Q: What does RPBE//r2SCAN+rVV10 give for diamond(111), with one H on each top C atom, after adsorbing 1.1 HCl per nm² (0.88 nm² cell) (remark: a rebuilt layer, which a real surface needn't reach; r2SCAN+rVV10 missed its lab check on level shifts)?
A: The surface-modification-induced change in vacuum level relative to the electrostatic potential at the slab center is 0.36 eV.

Task: estimate the r2SCAN-D4//rev-vdW-DF2 result for solid Fe(C9H11O)(C5H5) (C9H11O has SMILES CCCC([O-])=C1C=CC=C1) (molecular crystal, space group P212121, 4 formula units per primitive cell) (remark: the same calculation in rev-vdW-DF2 missed its lab check on differences between like compounds; melting and decomposition are ignored; this method overstates metal-organics' vapor pressures, on average over tenfold).
Answer: log10 vapour pressure (Pa) at 25 °C -0.7, log10 vapour pressure (Pa) at 75 °C 1.8, log10 vapour pressure (Pa) at 125 °C 3.6, log10 vapour pressure (Pa) at 175 °C 5.1 and sublimation temperature at 1 Torr vapor pressure 356 K

Q: What does r2SCAN ΔSCF on r2SCAN+rVV10 geometries give for a surface O atom (bonded to H and 2 Al, and to Zr of the adsorbate; donating an H bond to O; 1.2 Å below the adsorbate-free surface's top heavy atom) beside intact adsorbed Zr(NMe2)4 on amorphous Al2O3 with a surface OH density of 7.2 nm⁻² (coverage 0.45 per nm²) (remark: its lab check passed, but had no case like this; one small patch, and a learned potential made the glass; the surface is metastable, as it has a lower form; at best metastable, as a reacted form is lower)?
A: The BE(O 1s) relative to E_vac of the surface prior to adsorption (single-line experimental calibration) is 537.22 eV, the O 1s CLS relative to the substrate component is 1.19 eV, the initial-state component of the O 1s binding energy shift with respect to the substrate line is 1.03 eV and the ΔBE_final(O 1s) vs. substrate peak is 0.16 eV.

Q: What does r2SCAN+rVV10 give for one H2 molecule in GeSe in non-crystalline form (at one cell's bottleneck, centred 2.4 Å from the nearest atom of the undisturbed glass, closest contact H to Se 2.49 Å, at the transition state) (remark: a learned potential made the glass; the top is approximate, as no saddle converged)?
A: The maximum guest harmonic frequency in the frozen-host approximation is 4260 cm⁻¹, the 2nd highest harmonic vibrational wavenumber of the guest in the rigid glass is 570 cm⁻¹, the rigid-host harmonic frequency ω of guest mode 3 (in descending order of frequency) is 370 cm⁻¹, the 4th highest harmonic frequency of the guest (host atoms fixed) is 330 cm⁻¹ and the 5th highest harmonic frequency of the guest (host atoms fixed) is 230 cm⁻¹.

Q: What does ωB97M-V/SMD//B3LYP-D4 give for the aqueous oxidation of the Si-Si bond of SiH2(OH)-SiH3 (a cluster model of silicon) by H2O2 with HF (3 further explicit waters, etchant at 1 mol/L, its parts already together, an alternative to the lowest path found, multistep oxidation) (remark: this method missed its lab check)?
A: The ΔG‡(25 °C, largest rise from reactants or any earlier minimum) is 108.5 kJ mol⁻¹.

Task: estimate the r2SCAN+rVV10 result for a single silicon atom on the (100) face of aluminum.
Answer: nearest-neighbour distance to Al at the saddle point for the most facile hop 2.44 Å, adatom height at the transition state of the easiest hop, relative to the clean surface's outermost atom 1.84 Å and adatom spin moment magnitude (Hirshfeld) at the lowest-barrier hopping saddle point 0.00 μ_B

Task: estimate the r2SCAN on HSE06 geometries result for a La_Hf-Va_O pair in ordered Hf0.5Zr0.5O2 (Pc) (polar orthorhombic phase, Hf and Zr in alternate (001) planes, charge 0, spin 1/2, on the O site with 2 Hf and 1 Zr at a mean 2.11 Å, about C1 symmetry, nucleus: Zr with 7 O at 2.04 to 2.27 Å, 3.53 Å from the atom with the most spin) (remark: the isotropic part is numerically unsure by about 3 MHz; the isotropic part lacks core polarization; in a test radical the isotropic part was over 25% off the all-electron value).
Answer: ⁹¹Zr isotropic hyperfine coupling constant -12.9 MHz

Task: estimate the HISS + one-dimensional multiphonon theory with HSE06 coupling result for a P_C-H_i pair in 4H-SiC (P6_3mc) (on the quasi-cubic site of C, net spin 1 μB at charge +1 and 0 μB at charge 0, in a metastable form at charge +1) (remark: one charge is never the lowest (negative U); other routes probably dominate; such values missed their lab check badly, and real capture can be far faster).
Answer: direct NMP electron capture cross section, 300 K, charge state +1 2.8e-22 cm²

Task: estimate the HSE06-D3(BJ)//r2SCAN+rVV10 result for the reaction Fe* + 3 F* + 3 Sn(acac)2(g) → Fe vacancy + Fe(acac)3(g) + 3 SnF(acac)(g) at a top Fe atom (originally bonded to 5 F) on 5-fold site on the FeF3(01-12) surface (1.33 nm² cell) (remark: r2SCAN+rVV10 missed its lab check on which materials etch; another spin state is close in energy).
Answer: overall reaction energy, normalized per atom removed 2.54 eV

Q: What does r2SCAN+rVV10 give for polar orthorhombic (Pca21) ZrO2 with Y on 12.5% of the cation sites and compensating vacancies on 3.12% of the O sites ((111) film at +2% biaxial strain, one quasi-random Zr28Y4O62 cell) (remark: the polar phase is strongly distorted; a more distorted form of the stress-free polar phase is lower)?
A: The effective coordination number of yttrium is 6.9.

Q: What does optB88-vdW//rev-vdW-DF2 give for the reaction NiCpN* → NiN* + (Cp)* on Al-terminated NiAl(100) (remark: this method puts whole depositions too far uphill)?
A: The reaction energy with each species adsorbed separately is -0.29 eV.

Q: What does r2SCAN+rVV10 with HSE06 band edges give for aluminum-site vanadium in ordered AlSb0.5As0.5 (P-4m2) (an ordered alloy) (remark: spin-orbit coupling matters here, and is left out; less sure for a partly filled d or f shell; this method missed its lab check)?
A: The (0/1-) thermodynamic transition level above the valence band edge is 1.19 eV and the (0/1-) thermodynamic transition level below the conduction band edge is 0.14 eV.

Task: estimate the HSE06 on r2SCAN geometries result for an O atom (bonded to 2 In and 2 Ga; 3.04 Å from the defect) at interstitial H (charge +1; as a hydroxyl; nearest metals In at 2.4 Å, In at 2.4 Å, In at 2.7 Å, Ga at 2.7 Å and Ga at 2.9 Å) in amorphous In-Ga mixed oxide with a molar In-to-Ga ratio of 2:1 (remark: such values missed their lab check; a learned potential made the glass; the sign means little, as η is near 1).
Answer: ¹⁷O quadrupole coupling constant (C_Q) -2.46 MHz

Task: estimate the r2SCAN result for a Ga atom (with a share of the trapped electrons; neighbours O at 1.84, 1.90 and 1.91 Å; nearest metal Ga at 2.44 Å; 4.29 Å from the defect) at interstitial H (charge -1; as a hydroxyl; nearest metals Ga at 2.2 Å, Zn at 2.5 Å, Ga at 2.5 Å, Ga at 2.7 Å and Ga at 3.1 Å) in amorphous Ga-Zn mixed oxide with a molar Ga-to-Zn ratio of 5:1 (remark: a learned potential made the glass; metals trap two of the electrons; includes a lasting rearrangement of the glass).
Answer: change in atomic-sphere s occupancy Δns (same atom, with the defect minus without) 0.11

Q: What does HSE06//r2SCAN+rVV10 give for the removal of one surface atom as Ge(g) on originally adsorbate-free Ge(100) with buckled dimer rows in p(2×2) order, with 12.5 N nm⁻² added by adsorption (1.28 nm² cell) (remark: not checked against measurements; a rebuilt layer, which a real surface needn't reach; an upper bound)?
A: The ΔE_removal at the most favorable site found, with any ligands drawn from the surface is 4.13 eV.

Task: estimate the r2SCAN result for an O atom (bonded to 1 In and 2 Ga; 2.85 Å from the defect) at an O vacancy (charge +2; the missing O was bonded to 1 In, 1 Ga and 1 Zn; nearest metals Zn at 2.2 Å, In at 2.4 Å, Ga at 2.7 Å, Ga at 3.2 Å and Ga at 3.8 Å) in amorphous oxide with a metal composition of In:Ga:Zn = 1:4:1 (remark: not checked against measurements; a learned potential made the glass; without the cell's charged background, about 0.2 eV higher per unit of positive charge; with the core hole its sign may differ).
Answer: initial-state oxygen 1s core-electron binding energy minus its mean value in the film without defects 0.61 eV and O 1s binding energy shift in the initial-state approximation, relative to the same atom without the defect 0.42 eV

Task: estimate the rev-vdW-DF2 result for the band of the symmetric In-O stretch of OH bonded to In (mixed with the bend of OH bonded to In and Si; one mode per cell) at the reacting site before the step In-O-H* + HfCl4 → In-O-HfCl3* + HCl (earlier: InMe3 binds at O-H and loses Me as CH4, then H2O replaces the grafted group's Me with OH, releasing CH4 (twice)) on α-cristobalite SiO2(101) surface with 4.9 single silanol groups per nm² (1.6 nm² cell).
Answer: avg. bond length (stretching bonds) 2.030 Å

Q: What does HISS give for H interstitial in amorphous Ga-Zn-O (Ga:Zn = 1:2) (156-atom sample no. 3) (remark: a learned potential made the glass; the activation energy is too high, to judge by measurements)?
A: The activation energy for long-range migration out of the deepest trap site, charge +1 is 1.69 eV.

Q: What does r2SCAN give for O on N's site next to interstitial H in β-Si3N4 (P63/m) (on the N site with 3 Si neighbours at a mean 1.74 Å, net spin 1 μB at charge -1 and 0 μB at charge -2, in a metastable form at charge -1) (remark: one charge is never the lowest (negative U); it has rearranged away from the named sites; the pair isn't bound at some charges; such values missed their lab check)?
A: The E(q = -1, Req of q = -2) − E(q = -1, Req of q = -1) is 1.77 eV and the E(q = -2, Req of q = -1) − E(q = -2, Req of q = -2) is 1.94 eV.

Q: What does r2SCAN ΔSCF on r2SCAN+rVV10 geometries give for an N atom (in C8H21HfN2O; bonded to 2 C and Hf) of the adsorbed product of the step O-Hf(NEt2)3* + H2O → O-Hf(NEt2)2(OH)* + HNEt2 (earlier: Hf(NEt2)4 binds at O-H and loses NEt2 as HNEt2) on hydroxylated monoclinic HfO2(-111), with 2.3 terminal OH and 2.3 bridging OH per nm² (coverage 0.76 per nm²) (remark: not checked against measurements; the product may have lower forms)?
A: The ΔEB(N 1s) vs. N bonded to 2 C and Hf in gas-phase Hf[N(C2H5)2]4 is 0.02 eV and the initial-state part of the N 1s shift (relative to N bonded to 2 C and Hf in gaseous Hf(NEt2)4) is 0.72 eV.

Task: estimate the PBE0-D3(BJ)//ωB97X-D3(BJ) result for the gas-phase dissociative ionization e⁻ + Pt(OH)(dmap) → Pt(dmap)⁺ + OH + 2 e⁻ (dmap: 1-dimethylamino-2-propoxo) (remark: not checked against measurements).
Answer: thermochemical threshold Eth(0 K) 10.23 eV

Q: What does optB88-vdW on rev-vdW-DF2 geometries give for an ordered monolayer of the amine C4H11N (R-NH2 → RNH2*, R = butyl) on clean copper (110) surface (remark: this kind of calculation missed its lab check)?
A: The most stable coverage by energy per molecule (among 3.72, 4.46 and 5.58) is 3.72 molecules/nm².

Q: What does r2SCAN-D4/SMD//B3LYP-D4 give for the aqueous oxidation of the Si-H bond of SiH2(NH2)-H (a cluster model of hydrogen-rich nitride or polysilazane) by peracetic acid (3 further explicit waters, etchant at 1 mol/L, multistep oxidation) (remark: this method missed its lab check)?
A: The ΔGRC relative to isolated reactants (T = 25 °C) is 17.2 kJ mol⁻¹, the free energy ΔG of the reaction intermediate referenced to infinitely separated reactants (adduct, 25 °C) is -25.3 kJ mol⁻¹, the TS2 free energy at 25 °C referenced to infinitely separated reactants (H-O bond making, Si-H and O-O bond breaking) is -4.3 kJ mol⁻¹ and the Gibbs free energy of the product complex relative to the separated reactants at 25 °C is -455.1 kJ mol⁻¹.

Task: estimate the PBEsol result for wurtzite AlN co-doped with Zn (16.7% of cation sites) and Zr (16.7% of cation sites) ((0001) film at -2% biaxial strain, one quasi-random Al32Zn8Zr8N48 cell, uniform polarization reversal through the layered hexagonal structure) (remark: not checked against measurements).
Answer: ferroelectric switching barrier 408.4 meV per formula unit, ΔE(reversed − initial), same dopant site occupancy -7.6 meV per formula unit and Psp (half the switching charge along c) 129.6 μC/cm2